DFT results

- Pb4HgCl8 (No. 12): r2SCAN+rVV10 centre of gravity of the occupied Cl 3p states with respect to the top of the valence band -2.31 eV
- K2CaSnSe4 (No. 121): r2SCAN+rVV10 centre of gravity of the occupied Se 4p states with respect to the top of the valence band -1.28 eV
- Ag2SnGeS4 (No. 31): r²SCAN centre of gravity of the occupied Ge 4s states with respect to the top of the valence band -10.51 eV, Ge 4p orbital occupancy per atom 2.2, S 3p orbital occupancy per atom 4.7, centre of gravity of the occupied S 3p states with respect to the top of the valence band -3.07 eV
- CsRbHfBr6 (No. 163): r2SCAN+rVV10 centre of gravity of the occupied Br 4p states with respect to the top of the valence band -1.26 eV
- K2USb2S6 (No. 12): r2SCAN+rVV10 centre of gravity of the occupied Sb 5s states with respect to the top of the valence band -8.21 eV, Sb 5p orbital occupancy per atom 2.2, S 3p orbital occupancy per atom 4.7, centre of gravity of the occupied S 3p states with respect to the top of the valence band -2.93 eV
- InSBr (No. 14): r2SCAN+rVV10 centre of gravity of the occupied Br 4p states with respect to the top of the valence band -1.95 eV
- Cu3PuSe3 (No. 148): r²SCAN centre of gravity of the occupied Se 4p states with respect to the top of the valence band -4.16 eV
- RbLuZnS3 (Cmcm): r2SCAN+rVV10 centre of gravity of the occupied Zn 3d states with respect to the top of the valence band -6.25 eV, S 3p orbital occupancy per atom 5.0, centre of gravity of the occupied S 3p states with respect to the top of the valence band -1.91 eV
- AlTi4Te8 (No. 216): r2SCAN+rVV10 centre of gravity of the occupied Te 5p states with respect to the top of the valence band -2.72 eV
- KCeHgCl6 (P-31c): r2SCAN+rVV10 centre of gravity of the occupied Hg 5d states with respect to the top of the valence band -7.28 eV, Cl 3p orbital occupancy per atom 5.5, centre of gravity of the occupied Cl 3p states with respect to the top of the valence band -3.67 eV
- KCeGeS4 (No. 4): r2SCAN+rVV10 centre of gravity of the occupied Ge 4s states with respect to the top of the valence band -11.09 eV, Ge 4p orbital occupancy per atom 2.2, S 3p orbital occupancy per atom 4.7, centre of gravity of the occupied S 3p states with respect to the top of the valence band -3.17 eV
- CuHg2AlSe4 (No. 82): r2SCAN+rVV10 centre of gravity of the occupied Se 4p states with respect to the top of the valence band -3.28 eV